Computed values

a free-standing (101) film of 6 cation layers cut from polar orthorhombic (Pca21) Hf0.5Zr0.5O2, polar axis c, Hf and Zr in alternate planes, with 1 × (OH⁻ added on the positive face and H⁺ added on the negative face) per 37 Å² cell
functional: LDA on r2SCAN+rVV10 geometries
remark: not checked against measurements; the bare film is only metastable
ΔE per surface charge pair added by H2O uptake, vs. the bare slab (negative if favorable): -3.406 eV

freestanding (100)-oriented nonpolar Pbcn ZrO2 thin film with a thickness of 6 cation layers, orientation given for a 5.0 × 5.6 × 5.2 Å bulk cell, each surface with 1 NH in place of 1 O per 29 Å²
functional: HSE06 on r2SCAN+rVV10 geometries
remark: not checked against measurements; the Pbcn crystal isn't quite a minimum; the bare film is only metastable; it may have no barrier to the lower form; only metastable
ΔE per O → NH substitution vs. the bare slab (NH3 in, H2O out, negative if favorable): 0.758 eV

unsupported (101) nanosheet comprising 3 cationic layers of t-HfO2 (P42/nmc), hkl in the 3.6 × 3.6 × 5.2 Å cell setting, 4 H2O/45 Å² adsorbed on each face
functional: LDA on r2SCAN+rVV10 geometries
remark: the same calculation in r2SCAN+rVV10 missed its lab check; the bare film is only metastable; it may have no barrier to the lower form; only metastable
total-energy change on adsorption per H2O added to the pristine slab (negative if stabilizing): -1.494 eV